compound & symmetry & method & result \\
\hline
MoPd5Au4 & P4/mmm & r²SCAN & average Bader volume of Mo 13.8 Å^3; average Bader volume of Pd 15.3 Å^3; average Bader volume of Au 17.2 Å^3 \\
Bi₂SbTe₃ & P-3m1 & r²SCAN+rVV10 & average Bader volume of Bi 27.3 Å^3; average Bader volume of Sb 33.5 Å^3; average Bader volume of Te 39.0 Å^3 \\
Ga₂Rh₃Zn & P4/mmm & r²SCAN & average Bader volume of Rh 16.2 Å^3; average Bader volume of Zn 10.6 Å^3; average Bader volume of Ga 10.6 Å^3 \\
HgI₆PdRb₂ & I4/mmm & r²SCAN+rVV10 & average Bader volume of Rb 33.6 Å^3; average Bader volume of Hg 24.3 Å^3; average Bader volume of Pd 18.2 Å^3; average Bader volume of I 48.3 Å^3 \\
Ge₃Pt₄SnY₂ & P-4m2 & r²SCAN & average Bader volume of Y 15.7 Å^3; average Bader volume of Pt 23.3 Å^3; average Bader volume of Sn 18.5 Å^3; average Bader volume of Ge 15.9 Å^3 \\
Ba₃S₇Ta₂ & Cmmm & r²SCAN+rVV10 & average Bader volume of Ba 26.5 Å^3; average Bader volume of Ta 12.1 Å^3; average Bader volume of S 26.3 Å^3 \\
AgIn₈Li₂ & P4/mmm & r²SCAN & average Bader volume of Li 4.2 Å^3; average Bader volume of Ag 22.0 Å^3; average Bader volume of In 28.5 Å^3 \\
Au₂Sn₂Zn & P2₁/m & r²SCAN & average Bader volume of Au 23.3 Å^3; average Bader volume of Zn 13.9 Å^3; average Bader volume of Sn 22.3 Å^3 \\
Sn2GeF6 & P-1 & r²SCAN & average Bader volume of Sn 24.0 Å^3; average Bader volume of Ge 19.5 Å^3; average Bader volume of F 15.3 Å^3 \\
C₂SiZr₃ & P6₃/mmc & r²SCAN & average Bader volume of Zr 12.7 Å^3; average Bader volume of Si 24.0 Å^3; average Bader volume of C 14.7 Å^3 \\
Au5Al3 & Cm & r²SCAN & average Bader volume of Au 24.1 Å^3; average Bader volume of Al 6.8 Å^3 \\
CdNi₄Sc & F-43m & r²SCAN & average Bader volume of Sc 10.3 Å^3; average Bader volume of Ni 13.1 Å^3; average Bader volume of Cd 16.6 Å^3 \\
Mn2ZnGe & P4/mmm & r²SCAN & average Bader volume of Mn 12.3 Å^3; average Bader volume of Zn 13.6 Å^3; average Bader volume of Ge 18.1 Å^3 \\
Au₂Nb₃ & I4/mmm & r²SCAN & average Bader volume of Nb 16.2 Å^3; average Bader volume of Au 19.9 Å^3 \\
N₃NiO₉ & Ima2 & r²SCAN+U & average Bader volume of Ni 8.3 Å^3; average Bader volume of N 5.8 Å^3; average Bader volume of O 14.1 Å^3 \\
FeRuBr6 & Cm & r²SCAN+U+rVV10 & average Bader volume of Fe 10.4 Å^3; average Bader volume of Ru 14.0 Å^3; average Bader volume of Br 32.6 Å^3 \\